Cu2TiSe3 (Cm); r2SCAN meta-GGA; volume: 22 Å³/atom
thorium nitride iodide, Br_I defect in a sheet, with 12.5% bromine; HSE06 hybrid DFT; ionization potential: 6.6 eV